Relaxed structures from a DFT study of Au on Al's site at the Al core of the 30° Shockley partial in AlSb (F-43m)

They can include metastable forms and reference structures, such as a clean host or a free molecule. Learned potentials proposed many of the starting structures, and made any amorphous part.

The defect in the perfect supercell (Al287AuSb288), relaxed in r2SCAN:
576
Lattice="22.7057 -21.4071 0 22.7057 21.4071 0 0 0 17.4789" pbc="T T T"
Sb 22.708 -18.728 0.002
Al 25.229 -17.84 0.003
Sb 17.66 -15.157 0.002
Sb 25.225 -15.164 0.003
Al 20.183 -14.267 0.002
Al 27.748 -14.277 0.003
Sb 12.612 -11.596 0.001
Sb 20.183 -11.591 0.002
Sb 27.744 -11.601 0.004
Al 15.135 -10.703 0.001
Al 22.706 -10.7 0.001
Al 30.268 -10.716 0.005
Sb 15.137 -8.027 0.001
Sb 22.711 -8.025 0
Al 10.088 -7.138 0.001
Al 17.66 -7.135 0.001
Al 25.237 -7.136 -0.001
Sb 10.092 -4.463 0.001
Sb 17.663 -4.459 0.001
Sb 25.239 -4.46 0
Sb 40.377 -4.436 0.006
Al 5.044 -3.573 0.001
Al 12.615 -3.57 0.001
Al 20.186 -3.566 0.001
Sb 5.044 -0.898 0.001
Sb 12.615 -0.895 0.001
Sb 20.185 -0.889 0
Sb 27.761 -0.897 0
Sb 42.896 -0.883 0.004
Al 0.006 0.003 0.003
Al 7.567 -0.008 0.002
Al 15.138 -0.001 0.001
Al 22.709 0.002 0
Al 37.852 0.01 0.004
Sb 7.565 2.667 0.002
Sb 15.136 2.675 0.001
Sb 22.705 2.678 0
Sb 30.279 2.667 0
Sb 37.846 2.685 0.004
Al 10.088 3.556 0.003
Al 25.229 3.567 0
Al 32.801 3.56 -0.001
Al 40.37 3.575 0.003
Sb 10.084 6.229 0.004
Sb 25.225 6.243 0
Sb 32.797 6.238 0
Al 12.607 7.117 0.008
Al 20.172 7.146 -0.001
Al 27.749 7.132 0
Al 35.318 7.135 0.001
Sb 12.593 9.788 0.008
Sb 27.746 9.808 0
Al 22.689 10.706 -0.002
Al 30.269 10.7 0.001
Sb 30.27 13.376 0
Sb 25.226 16.944 0
Al 20.193 17.848 0.007
Sb 15.04 13.443 0.08
Al 21.445 -17.836 2.187
Sb 21.443 -15.161 2.187
Sb 29.009 -15.169 2.188
Al 16.397 -14.268 2.187
Al 23.965 -14.271 2.187
Sb 16.397 -11.592 2.186
Sb 23.964 -11.595 2.187
Sb 31.529 -11.605 2.191
Al 18.92 -10.701 2.186
Al 26.487 -10.705 2.188
Sb 11.351 -8.029 2.186
Sb 18.924 -8.025 2.186
Sb 26.5 -8.029 2.182
Sb 34.056 -8.039 2.209
Al 13.874 -7.137 2.186
Al 21.447 -7.133 2.185
Al 29.029 -7.143 2.177
Sb 6.306 -4.465 2.186
Sb 13.878 -4.461 2.186
Sb 21.45 -4.457 2.185
Sb 29.035 -4.467 2.178
Sb 36.59 -4.456 2.208
Al 8.829 -3.573 2.186
Al 16.401 -3.568 2.186
Al 23.975 -3.567 2.184
Al 31.569 -3.591 2.164
Al 39.11 -3.559 2.192
Sb 1.264 -0.892 2.188
Sb 8.83 -0.898 2.187
Sb 16.401 -0.893 2.185
Sb 23.972 -0.891 2.185
Sb 31.551 -0.91 2.178
Sb 39.109 -0.884 2.19
Al 3.786 -0.003 2.187
Al 11.353 -0.006 2.187
Al 18.922 0.004 2.184
Al 26.497 -0.003 2.183
Al 34.071 -0.013 2.177
Al 41.631 0.006 2.187
Sb 3.784 2.673 2.187
Sb 11.352 2.668 2.188
Sb 18.919 2.682 2.182
Sb 26.492 2.673 2.185
Sb 34.064 2.667 2.182
Sb 41.629 2.681 2.187
Al 6.306 3.562 2.187
Al 13.875 3.559 2.188
Al 21.442 3.572 2.185
Al 29.016 3.562 2.184
Al 36.582 3.572 2.187
Sb 13.873 6.234 2.19
Sb 21.437 6.249 2.182
Sb 29.011 6.239 2.185
Sb 36.58 6.247 2.187
Al 8.826 7.127 2.188
Al 16.387 7.149 2.179
Al 23.962 7.136 2.184
Al 31.534 7.132 2.184
Sb 16.374 9.831 2.173
Sb 23.957 9.813 2.182
Sb 31.532 9.808 2.185
Al 11.346 10.693 2.192
Al 18.9 10.716 2.179
Al 26.482 10.7 2.184
Al 34.055 10.702 2.186
Sb 18.892 13.393 2.172
Sb 26.481 13.376 2.181
Al 21.425 14.275 2.179
Al 29.006 14.267 2.184
Sb 21.449 16.95 2.189
Al 23.971 17.839 2.188
Al 36.57 -7.129 2.277
Sb 22.706 -18.73 4.371
Al 25.228 -17.84 4.371
Sb 17.659 -15.159 4.371
Sb 25.226 -15.165 4.372
Al 20.181 -14.268 4.371
Al 27.748 -14.275 4.372
Sb 12.611 -11.594 4.371
Sb 20.181 -11.593 4.371
Sb 27.746 -11.599 4.372
Al 15.135 -10.702 4.371
Al 22.703 -10.701 4.372
Al 30.269 -10.709 4.373
Sb 15.138 -8.027 4.371
Sb 22.71 -8.025 4.369
Sb 30.267 -8.033 4.374
Al 10.086 -7.139 4.371
Al 17.662 -7.134 4.371
Al 25.235 -7.135 4.367
Al 32.786 -7.141 4.378
Sb 10.092 -4.464 4.371
Sb 17.665 -4.459 4.371
Sb 25.24 -4.459 4.368
Sb 32.804 -4.465 4.371
Sb 40.37 -4.455 4.374
Al 5.048 -3.571 4.371
Al 12.615 -3.572 4.371
Al 20.188 -3.564 4.371
Al 27.767 -3.573 4.364
Al 35.321 -3.557 4.378
Sb 5.047 -0.896 4.372
Sb 12.616 -0.897 4.371
Sb 20.185 -0.887 4.37
Sb 27.76 -0.897 4.368
Sb 35.322 -0.884 4.374
Sb 42.891 -0.889 4.372
Al 0.002 0.001 4.371
Al 7.57 -0.005 4.371
Al 15.139 -0.004 4.371
Al 22.71 0.002 4.371
Al 30.285 -0.012 4.364
Al 37.845 0.006 4.372
Sb 7.568 2.671 4.372
Sb 15.138 2.671 4.372
Sb 22.705 2.679 4.37
Sb 30.278 2.666 4.368
Sb 37.844 2.682 4.372
Al 10.091 3.562 4.372
Al 17.657 3.572 4.367
Al 25.23 3.566 4.371
Al 32.799 3.563 4.366
Al 40.366 3.572 4.372
Sb 10.089 6.237 4.372
Sb 17.653 6.25 4.364
Sb 25.224 6.243 4.37
Sb 32.796 6.24 4.369
Al 12.611 7.128 4.373
Al 20.176 7.142 4.367
Al 27.749 7.131 4.371
Al 35.317 7.137 4.371
Sb 12.609 9.803 4.375
Sb 20.169 9.819 4.364
Sb 27.744 9.807 4.37
Al 15.13 10.699 4.376
Al 22.695 10.705 4.367
Al 30.268 10.698 4.371
Sb 15.148 13.37 4.416
Sb 22.695 13.381 4.364
Sb 30.268 13.375 4.37
Al 17.66 14.278 4.375
Al 25.221 14.269 4.367
Sb 25.231 16.945 4.371
Al 20.186 17.842 4.373
Al 21.444 -17.838 6.556
Sb 21.442 -15.162 6.556
Sb 29.01 -15.167 6.556
Al 16.397 -14.268 6.556
Al 23.965 -14.272 6.556
Sb 16.397 -11.592 6.556
Sb 23.963 -11.596 6.556
Sb 31.532 -11.601 6.556
Al 18.92 -10.7 6.556
Al 26.486 -10.706 6.556
Sb 11.35 -8.029 6.556
Sb 18.926 -8.025 6.556
Sb 26.485 -8.03 6.556
Sb 34.053 -8.033 6.556
Al 13.874 -7.137 6.556
Al 21.45 -7.132 6.556
Al 29.006 -7.138 6.556
Al 36.57 -7.129 6.556
Sb 6.308 -4.465 6.556
Sb 13.878 -4.462 6.556
Sb 21.453 -4.456 6.556
Sb 29.018 -4.463 6.556
Sb 36.583 -4.454 6.556
Al 8.831 -3.572 6.556
Al 16.402 -3.569 6.556
Al 23.979 -3.568 6.556
Al 31.541 -3.572 6.556
Al 39.106 -3.563 6.556
Sb 1.264 -0.892 6.556
Sb 8.831 -0.897 6.556
Sb 16.402 -0.894 6.556
Sb 23.974 -0.891 6.556
Sb 31.54 -0.896 6.556
Sb 39.106 -0.887 6.556
Al 3.786 -0.002 6.556
Al 11.354 -0.005 6.556
Al 18.923 0.005 6.556
Al 26.499 -0.005 6.556
Al 34.059 0.007 6.556
Al 41.629 0.003 6.556
Sb 3.784 2.674 6.556
Sb 11.353 2.67 6.556
Sb 18.919 2.683 6.556
Sb 26.492 2.672 6.556
Sb 34.059 2.681 6.556
Sb 41.627 2.679 6.556
Al 6.307 3.564 6.556
Al 13.875 3.562 6.556
Al 21.443 3.572 6.556
Al 29.017 3.558 6.556
Al 36.582 3.573 6.556
Sb 13.874 6.236 6.556
Sb 21.436 6.25 6.556
Sb 29.011 6.236 6.556
Sb 36.58 6.248 6.556
Al 8.827 7.131 6.556
Al 16.395 7.13 6.556
Al 23.962 7.136 6.556
Al 31.534 7.129 6.556
Sb 16.397 9.802 6.556
Sb 23.956 9.813 6.555
Sb 31.532 9.806 6.556
Al 11.348 10.699 6.556
Al 18.915 10.706 6.555
Al 26.482 10.7 6.556
Al 34.054 10.702 6.556
Sb 18.928 13.381 6.555
Sb 26.48 13.376 6.555
Al 21.447 14.273 6.555
Al 29.006 14.266 6.556
Sb 21.448 16.949 6.555
Al 23.97 17.839 6.556
Sb 22.706 -18.73 8.74
Al 25.228 -17.84 8.74
Sb 17.659 -15.159 8.74
Sb 25.226 -15.165 8.74
Al 20.181 -14.268 8.74
Al 27.748 -14.275 8.74
Sb 12.611 -11.594 8.741
Sb 20.181 -11.593 8.741
Sb 27.746 -11.599 8.74
Al 15.135 -10.702 8.741
Al 22.703 -10.701 8.741
Al 30.269 -10.709 8.739
Sb 15.138 -8.026 8.741
Sb 22.71 -8.025 8.743
Sb 30.267 -8.033 8.738
Al 10.087 -7.139 8.741
Al 17.662 -7.134 8.741
Al 25.235 -7.135 8.745
Al 32.787 -7.141 8.734
Sb 10.092 -4.464 8.741
Sb 17.665 -4.459 8.741
Sb 25.24 -4.46 8.744
Sb 32.804 -4.465 8.741
Sb 40.37 -4.454 8.736
Al 5.048 -3.571 8.74
Al 12.615 -3.572 8.74
Al 20.188 -3.564 8.741
Al 27.767 -3.573 8.748
Al 35.321 -3.557 8.734
Sb 5.047 -0.895 8.74
Sb 12.616 -0.897 8.74
Sb 20.185 -0.887 8.741
Sb 27.76 -0.897 8.744
Sb 35.322 -0.884 8.738
Sb 42.891 -0.889 8.739
Al 0.002 0.001 8.74
Al 7.57 -0.004 8.74
Al 15.139 -0.004 8.74
Al 22.71 0.002 8.741
Al 30.285 -0.012 8.748
Al 37.845 0.006 8.739
Sb 7.568 2.671 8.74
Sb 15.138 2.671 8.74
Sb 22.705 2.679 8.741
Sb 30.278 2.666 8.744
Sb 37.843 2.682 8.74
Al 10.091 3.562 8.74
Al 17.658 3.572 8.744
Al 25.23 3.566 8.741
Al 32.799 3.562 8.745
Al 40.366 3.572 8.74
Sb 10.089 6.237 8.74
Sb 17.653 6.249 8.747
Sb 25.224 6.243 8.741
Sb 32.796 6.24 8.743
Al 12.611 7.129 8.739
Al 20.176 7.141 8.744
Al 27.749 7.131 8.741
Al 35.317 7.137 8.74
Sb 12.609 9.803 8.737
Sb 20.169 9.818 8.747
Sb 27.744 9.807 8.741
Al 15.13 10.699 8.735
Al 22.695 10.705 8.743
Al 30.269 10.698 8.741
Sb 15.148 13.37 8.695
Sb 22.696 13.38 8.746
Sb 30.268 13.375 8.741
Al 17.66 14.278 8.735
Al 25.221 14.269 8.744
Sb 25.231 16.945 8.739
Al 20.186 17.842 8.738
Al 36.571 -7.129 10.835
Al 21.445 -17.836 10.925
Sb 21.443 -15.161 10.925
Sb 29.009 -15.169 10.924
Al 16.397 -14.268 10.925
Al 23.965 -14.271 10.925
Sb 16.397 -11.592 10.925
Sb 23.964 -11.595 10.925
Sb 31.529 -11.605 10.921
Al 18.92 -10.701 10.926
Al 26.487 -10.705 10.924
Sb 11.351 -8.029 10.926
Sb 18.924 -8.025 10.926
Sb 26.501 -8.029 10.931
Sb 34.057 -8.039 10.903
Al 13.874 -7.137 10.926
Al 21.447 -7.133 10.927
Al 29.03 -7.143 10.935
Sb 6.306 -4.465 10.926
Sb 13.878 -4.461 10.926
Sb 21.45 -4.457 10.926
Sb 29.036 -4.467 10.934
Sb 36.59 -4.456 10.904
Al 8.829 -3.573 10.925
Al 16.401 -3.568 10.926
Al 23.975 -3.567 10.928
Al 31.569 -3.591 10.948
Al 39.11 -3.559 10.919
Sb 1.264 -0.892 10.924
Sb 8.83 -0.898 10.925
Sb 16.401 -0.893 10.926
Sb 23.972 -0.891 10.927
Sb 31.55 -0.91 10.934
Sb 39.109 -0.883 10.921
Al 3.786 -0.003 10.924
Al 11.353 -0.006 10.925
Al 18.922 0.004 10.927
Al 26.497 -0.003 10.928
Al 34.071 -0.013 10.935
Al 41.631 0.006 10.924
Sb 3.784 2.673 10.924
Sb 11.352 2.668 10.924
Sb 18.919 2.682 10.93
Sb 26.492 2.673 10.927
Sb 34.064 2.667 10.93
Sb 41.629 2.681 10.924
Al 6.306 3.562 10.925
Al 13.875 3.56 10.924
Al 21.442 3.572 10.927
Al 29.016 3.562 10.928
Al 36.582 3.572 10.924
Sb 13.873 6.234 10.921
Sb 21.437 6.249 10.929
Sb 29.011 6.238 10.926
Sb 36.58 6.248 10.925
Al 8.826 7.127 10.924
Al 16.387 7.149 10.932
Al 23.962 7.136 10.927
Al 31.534 7.131 10.927
Sb 16.374 9.831 10.938
Sb 23.957 9.812 10.929
Sb 31.532 9.808 10.926
Al 11.346 10.693 10.92
Al 18.9 10.716 10.932
Al 26.482 10.7 10.927
Al 34.055 10.702 10.926
Sb 18.893 13.392 10.937
Sb 26.481 13.376 10.929
Al 21.425 14.275 10.931
Al 29.006 14.267 10.927
Sb 21.449 16.95 10.921
Al 23.971 17.839 10.923
Sb 15.042 13.444 13.031
Sb 22.708 -18.728 13.109
Al 25.229 -17.84 13.109
Sb 17.66 -15.157 13.109
Sb 25.226 -15.164 13.109
Al 20.184 -14.267 13.11
Al 27.748 -14.277 13.109
Sb 12.612 -11.596 13.111
Sb 20.182 -11.591 13.11
Sb 27.744 -11.601 13.108
Al 15.135 -10.703 13.111
Al 22.706 -10.701 13.111
Al 30.268 -10.716 13.107
Sb 15.137 -8.027 13.111
Sb 22.711 -8.025 13.111
Sb 30.306 -8.04 13.118
Al 32.861 -7.181 13.132
Al 10.088 -7.138 13.111
Al 17.66 -7.135 13.111
Al 25.237 -7.136 13.113
Sb 10.092 -4.463 13.11
Sb 17.663 -4.459 13.111
Sb 25.24 -4.46 13.112
Sb 32.851 -4.497 13.129
Sb 40.377 -4.436 13.104
Al 5.044 -3.573 13.11
Al 12.615 -3.57 13.11
Al 20.186 -3.566 13.111
Al 27.767 -3.574 13.115
Al 35.384 -3.611 13.132
Sb 5.044 -0.898 13.11
Sb 12.615 -0.895 13.11
Sb 20.185 -0.889 13.111
Sb 27.761 -0.897 13.112
Sb 35.342 -0.916 13.118
Sb 42.896 -0.883 13.107
Al 0.006 0.003 13.108
Al 7.568 -0.008 13.11
Al 15.138 -0.001 13.111
Al 22.709 0.002 13.111
Al 30.286 -0.011 13.115
Al 37.852 0.01 13.107
Sb 7.565 2.667 13.11
Sb 15.136 2.675 13.111
Sb 22.705 2.678 13.111
Sb 30.279 2.667 13.112
Sb 37.846 2.686 13.107
Al 10.088 3.556 13.108
Al 17.654 3.579 13.114
Al 25.229 3.567 13.111
Al 32.801 3.56 13.113
Al 40.37 3.575 13.109
Sb 10.084 6.229 13.108
Sb 25.225 6.243 13.111
Sb 32.797 6.238 13.111
Sb 17.647 6.259 13.117
Al 12.607 7.118 13.104
Al 20.172 7.146 13.113
Al 27.749 7.132 13.111
Al 35.318 7.135 13.111
Sb 12.593 9.788 13.104
Sb 20.163 9.822 13.117
Sb 27.746 9.808 13.111
Al 22.689 10.706 13.112
Al 30.269 10.7 13.111
Al 15.083 10.762 13.113
Sb 22.684 13.382 13.117
Sb 30.27 13.376 13.111
Al 17.583 14.299 13.112
Al 25.213 14.269 13.113
Sb 25.226 16.944 13.111
Al 20.193 17.848 13.104
Al 21.458 -17.823 15.295
Sb 21.449 -15.15 15.295
Sb 28.991 -15.19 15.295
Al 16.398 -14.269 15.295
Al 23.972 -14.265 15.295
Sb 31.481 -11.655 15.296
Sb 16.397 -11.593 15.295
Sb 23.969 -11.59 15.295
Al 18.921 -10.701 15.295
Al 26.493 -10.703 15.296
Sb 34.096 -8.175 15.297
Sb 11.351 -8.029 15.295
Sb 18.924 -8.026 15.295
Sb 26.506 -8.028 15.296
Al 13.874 -7.137 15.295
Al 21.448 -7.134 15.295
Al 29.036 -7.144 15.296
Au 36.567 -7.129 15.294
Sb 6.306 -4.464 15.295
Sb 13.877 -4.461 15.295
Sb 21.45 -4.458 15.295
Sb 29.037 -4.467 15.296
Sb 36.728 -4.449 15.296
Al 8.829 -3.572 15.295
Al 16.4 -3.568 15.295
Al 23.974 -3.568 15.295
Al 31.57 -3.591 15.296
Al 39.177 -3.481 15.294
Sb 1.258 -0.896 15.295
Sb 8.83 -0.897 15.295
Sb 16.4 -0.892 15.295
Sb 23.972 -0.892 15.295
Sb 31.552 -0.911 15.295
Sb 39.14 -0.823 15.295
Al 3.78 -0.01 15.295
Al 11.353 -0.004 15.295
Al 18.922 0.004 15.295
Al 26.497 -0.004 15.295
Al 34.075 -0.017 15.296
Al 41.66 0.037 15.295
Sb 3.775 2.664 15.295
Sb 11.351 2.671 15.295
Sb 18.918 2.682 15.295
Sb 26.492 2.673 15.295
Sb 34.066 2.664 15.295
Sb 41.643 2.705 15.295
Al 6.297 3.547 15.295
Al 13.874 3.566 15.295
Al 21.442 3.573 15.295
Al 29.016 3.562 15.295
Al 36.584 3.568 15.295
Sb 13.868 6.242 15.295
Sb 21.437 6.249 15.295
Sb 29.012 6.238 15.295
Sb 36.581 6.245 15.295
Al 8.806 7.09 15.295
Al 23.961 7.137 15.295
Al 31.535 7.131 15.295
Al 16.378 7.171 15.295
Sb 23.957 9.813 15.295
Sb 31.533 9.808 15.295
Sb 16.356 9.857 15.295
Al 11.295 10.601 15.295
Al 18.887 10.724 15.295
Al 26.481 10.701 15.295
Al 34.055 10.702 15.295
Sb 18.86 13.4 15.294
Sb 26.481 13.377 15.295
Al 21.399 14.274 15.295
Al 29.006 14.268 15.295
Sb 21.438 16.95 15.295
Al 23.963 17.835 15.295
Sb 30.305 -8.04 17.474
Al 32.859 -7.182 17.46
Sb 32.851 -4.498 17.462
Al 27.767 -3.574 17.476
Al 35.383 -3.611 17.459
Sb 35.342 -0.916 17.473
Al 30.286 -0.011 17.476
Al 17.654 3.579 17.477
Sb 17.647 6.259 17.473
Sb 20.163 9.822 17.473
Al 15.082 10.762 17.476
Sb 22.684 13.383 17.472
Al 17.582 14.3 17.476
Al 25.213 14.269 17.477
